According to r2SCAN+rVV10, a 5-layer stack of WS2 in AbA BcB CaC AcA BaB stacking (stacking listed bottom to top, anions in uppercase) (remark: not checked against measurements) has an average electrostatic potential at the atoms of layer 2 relative to those of layer 1 (layers numbered from the bottom) of -46.7 mV, an upward e⁻ transfer (layer 1 → layer 2) of 1.65 ×10¹² cm⁻², an average electrostatic potential at the atoms of layer 3 relative to those of layer 2 (layers numbered from the bottom) of -55.2 mV, an upward e⁻ transfer (layer 2 → layer 3) of 1.70 ×10¹² cm⁻², an average electrostatic potential at the atoms of layer 4 relative to those of layer 3 (layers numbered from the bottom) of -0.3 mV and an upward e⁻ transfer (layer 3 → layer 4) of 0.00 ×10¹² cm⁻².